Computed values

Crystal; System; Method; Remark; Saddle-point energy with respect to the gaseous reactant [eV]
reaction Ru(PhEt)(chd)* → Ru(cyclo[C(CHCH3)CHCHCHCHCH])(chd)* + H* on Ru(0001) precovered with 5.0 H per nm²; 1.59 nm² cell, PhEt: ethylbenzene, chd: 1,3-cyclohexadiene; RPBE//rev-vdW-DF2; "the search may have missed a lower arrangement of the layer; any barrier to entering the layer is left out"; 0.98
reaction SiH3N(CH3)2* → N(CH3)2* + SiH3* on Si-terminated tetragonal MoSi2(112) precovered with 12.1 O per nm²; 1.24 nm² cell; r2SCAN+rVV10//rev-vdW-DF2; "the same calculation in rev-vdW-DF2 missed its lab check on clean surfaces' barriers; the layer has a lower arrangement that the search missed; the surface itself rearranges; may include a further rebuilding of the surface; any barrier to entering the layer is left out"; -0.11